First-principles data

At the r2SCAN+rVV10 level, a free-standing Hf0.5Zr0.5O2 slab (parent phase: polar orthorhombic Pca21, orientation: (001), cation layers: 6) (polar axis c, Hf and Zr in alternate planes, 1×2 cell, with 2 × (OH⁻ added on the positive face and H⁺ added on the negative face), doped with 2 N for O and 1 O vacancy per 53 Å² cell, dopants in the outermost cation layer at the polarization's positive face) (remark: not checked against measurements; includes a lasting rearrangement of the host) shows a mean number of cations bound to N of 4, an avg. bond length (N) of 2.190 Å, a mean Bader charge qB of nitrogen of -1.69 e, a mean number of cations bound to NH2 of 2, a mean bond length of NH2 of 2.29 Å and a mean Bader charge of NH2 of -0.62 e.